WC gives Ti2MoAl (space group P4/mmm) a DOS near EF (about ±0.2 eV) of 0.672 states/eV per atom and an average electron speed at the Fermi level of 3.510 10⁵ m/s.
HISS predicts that VIr (space group I4_1/amd, tetragonal) (fixed TaIr cell) has a DOS near EF (about ±0.2 eV) of 0.492 states/eV per atom and an average electron speed at the Fermi level of 4.148 10⁵ m/s.
AM05 gives Ti5Cr (space group Cmmm) a DOS near EF (about ±0.2 eV) of 1.308 states/eV per atom.
optB86b-vdW predicts that ZrSi2-type hafnium digermanide has a DOS near EF (about ±0.2 eV) of 0.281 states/eV per atom.
PBEsol gives CoCuPd8 (space group Cmmm, orthorhombic) a DOS near EF (about ±0.2 eV) of 1.537 states/eV per atom, a near-EF spin polarization of -39.42 %, a VRH shear modulus G of 66.19 GPa, a modulus of elasticity (Hill average) of 178.9 GPa, a maximum site-projected spin moment of 2.135 μ_B and a Poisson's ratio from the Hill-averaged bulk and shear moduli of 0.351.
PBEsol predicts that HfNb2TaC4 (space group Pmmm) (on the lattice of TiNb2TaC4) has a DOS near EF (about ±0.2 eV) of 0.336 states/eV per atom.
PBEsol predicts that BaCu3O4 (space group Cmmm, orthorhombic) has a DOS near EF (about ±0.2 eV) of 0.323 states/eV per atom, a near-EF spin polarization of 0.79 % and a maximum site-projected spin moment of 0.207 μ_B.
AM05 predicts that TiAl4 (space group R-3m, rhombohedral) has a DOS near EF (about ±0.2 eV) of 0.566 states/eV per atom.
PBEsol gives ZrTaV2Ge2 (space group P4mm, tetragonal) a DOS near EF (about ±0.2 eV) of 0.428 states/eV per atom, a VRH shear modulus G of 66.32 GPa, a modulus of elasticity (Hill average) of 177.6 GPa, a C11 of 229.9 GPa, a C12 of 208.3 GPa and a C13 of 106.2 GPa.
LDA gives O3-LiMoO2 (6 GPa) a DOS near EF (about ±0.2 eV) of 0.229 states/eV per atom and an average electron speed at the Fermi level of 6.862 10⁵ m/s.
HLE17 predicts that bcc molybdenum (+1% uniaxial deformation along [110]) has a DOS near EF (about ±0.2 eV) of 0.743 states/eV per atom and an average electron speed at the Fermi level of 7.597 10⁵ m/s.
r2SCAN+SOC predicts that RuCu2Al3 (space group P-3m1, trigonal) has a DOS near EF (about ±0.2 eV) of 0.293 states/eV per atom.